Te2PtS6 (C2/m) (under uniaxial strain of -0.75% in the [010] direction) was studied in optPBE-vdW, where its atomic volume equals 24.6 Å³ per atom. Within r2SCAN, Ca4Sn2S3O5 (Pm) ((001) plane strained biaxially by -0.5%) is found to have a conduction-band effective mass of 0.35 m_e. Within HSE06, samarium iron germanide (Sm2FeGe4) (Amm2) is found to have a density of electronic states g(E) within roughly 0.2 eV on either side of the Fermi level of 0.507 states/eV per atom, a spin polarisation near the Fermi level of 36.68 % and a maximum site-projected spin moment of 5.395 μ_B. Within HSE06, Zr4N2O5 (I4cm) is found to have a calculated band gap of 3.62 eV. InGa5P2As4 (Pm) ((001) plane strained biaxially by -1.2%) was studied in PBEsol, where its calculated direct gap Eg,dir equals 0.522 eV. IrAg7 intermetallic (Fm-3m) was studied in r2SCAN+rVV10, where its density of electronic states g(E) within roughly 0.2 eV on either side of the Fermi level equals 0.366 states/eV per atom. Within PBEsol+DMFT, Sc4CoCu2Ga intermetallic (R-3m) is found to have a calculated band gap of 0.00 eV. Within PBEsol, hafnium zirconium lead oxide (Hf2ZrPbO8) (P-42m) is found to have an atomic volume of 11.3 Å³ per atom. Within r2SCAN, ZrV3O8 (Cm) is found to have a mass density of 4.214 g/cc, a mean NN distance of 1.847 Å, a cell length a of 12.50 Å, a unit-cell parameter b of 3.778 Å, a c-axis length of 6.522 Å and a ∠(a, c) of the conventional cell of 107.8 °. Sc2CuAgO4 (C2/m) (at 1.5 GPa) was studied in r2SCAN, where its hole effective mass mh* harmonically averaged over directions equals 1.338 m_e. CN (Pnnm) (under 8 GPa pressure) was studied in r2SCAN, where its atomic volume equals 6.0 Å³ per atom. rubidium hexafluoroscandate (Fm-3m) was studied in LDA, where its ΔHf equals -3.45 eV/atom. VNi6Ge6 (P6/mmm) (on the lattice of HfNi6Ge6) was studied in PBEsol, where its elastic constant C13 equals 94.49 GPa, its elastic constant C33 equals 329.9 GPa, its elastic constant C44 equals 68.98 GPa, its maximum site-projected spin moment equals 1.544 μ_B, its Poisson's ratio from the Hill-averaged bulk and shear moduli equals 0.295 and its longitudinal wave velocity of the polycrystalline aggregate equals 5.408 km/s. magnesium cadmium mercury sulfide (MgCd2HgS4) (P3m1) was studied in PBEsol, where its elastic constant C13 equals 44.06 GPa, its elastic constant C33 equals 91.97 GPa, its elastic constant C44 equals 14.64 GPa, its Poisson's ratio from the Hill-averaged bulk and shear moduli equals 0.372, its longitudinal wave velocity of the polycrystalline aggregate equals 4.101 km/s and its polycrystalline shear wave velocity equals 1.853 km/s. FeCo4Pt6Ni intermetallic (Pmm2) was studied in PBEsol, where its ΔHf equals -0.10 eV/atom. Zn2SnMg2Se5 (I4mm) was studied in HSE06, where its calculated band gap equals 0.00 eV. Within PET-OMat-S (machine-learned potential), Nd2MnReSn2 intermetallic (P-4m2) is found to have an atomic volume of 24.3 Å³ per atom. W2MoS2Se4 (P3m1) was studied in HSE06+D3(BJ), where its calculated band gap equals 1.13 eV. Within EAM (force field), PtPd2Cu9 intermetallic (P4/mmm) is found to have a GH of 38.58 GPa, an aggregate Young's modulus Y (VRH) of 104.9 GPa, an elastic constant C11 of 148.4 GPa, an elastic constant C12 of 115.5 GPa, an elastic constant C13 of 112.0 GPa and an elastic constant C33 of 147.7 GPa. Within r2SCAN-L, Nb3Ni2Si3Ge (Cm) (remark: doubtful: it includes the strain energy of another functional's geometry) is found to have a ΔHf of -0.42 eV/atom. Within r2SCAN, aluminum gallium arsenide (Al4GaAs5) (I-4) is found to have a ΔHf of -0.60 eV/atom. Within MACE-MPA-0 (machine-learned potential), Si3GeC2 (Cmc21) (under uniaxial strain of +1% in the [100] direction) is found to have an atomic volume of 13.5 Å³ per atom. Within r2SCAN+rVV10, HRhS2 (Pmn21) ((010) plane strained biaxially by +0.8%) is found to have a calculated band gap of 0.52 eV. Within r2SCAN, Pb4GeS2Se3 (R3m) (on the lattice of Pb4SnS2Se3) is found to have a mean NN distance of 2.916 Å and a mean bond length between the Ge site and its 6 nearest neighbours of 2.897 Å. Ti4AlCN2 (P-6m2) was studied in AM05, where its density of electronic states g(E) within roughly 0.2 eV on either side of the Fermi level equals 0.431 states/eV per atom. Within r2SCAN, niobium molybdenum carbide (Nb3MoC4) (I4/mmm) (in the unit cell of Zr3MoC4) is found to have a mean NN distance of 2.301 Å and a mean bond length between the Nb site and its 6 nearest neighbours of 2.304 Å. Li5CoSeO2 (P4/mmm) was studied in PBEsol, where its elastic constant C44 equals 17.78 GPa, its maximum site-projected spin moment equals 1.761 μ_B, its Poisson's ratio from the Hill-averaged bulk and shear moduli equals 0.288, its longitudinal wave velocity of the polycrystalline aggregate equals 5.509 km/s, its polycrystalline shear wave velocity equals 3.004 km/s and its elastic Debye temperature θD equals 424.4 K. Within rev-vdW-DF2+SOC, sodium manganese arsenide (NaMnAs) (P4/nmm) (remark: not the ground state) is found to have a total magnetic moment per atom of 0.54 Bohr magnetons per atom. Within PET-OMat-S (machine-learned potential), molybdenum cobalt silicide (MoCo3Si4) (R3) is found to have a wavenumber of the lowest-lying optical phonon at the Brillouin zone centre (negative if imaginary) of 149.3 1/cm. yttrium niobium oxide (Y3NbO7) (Pnma) was studied in DD-r2SCANH, where its calculated band gap equals 5.20 eV. Within SevenNet-0 (machine-learned potential), barium nickel oxide (BaNi4O7) (P63/m) is found to have a GH of 26.51 GPa, an aggregate Young's modulus Y (VRH) of 71.10 GPa, an elastic constant C11 of 112.1 GPa, an elastic constant C12 of 71.24 GPa, an elastic constant C13 of 47.53 GPa and an elastic constant C33 of 115.2 GPa. CoAg intermetallic (P4/nmm) (in the unit cell of CoPt) was studied in PBEsol, where its density of electronic states g(E) within roughly 0.2 eV on either side of the Fermi level equals 0.711 states/eV per atom, its mean magnitude of the group velocity on the Fermi surface equals 3.660 10⁵ m/s, its spin polarisation near the Fermi level equals -53.79 %, its maximum site-projected spin moment equals 1.575 μ_B, its magneto-crystalline anisotropy energy (MAE) per volume (positive values favour an easy axis) equals -1.315 MJ/m³ and its orbital contribution to the magnetic moment of the most magnetic element equals 0.060 μ_B.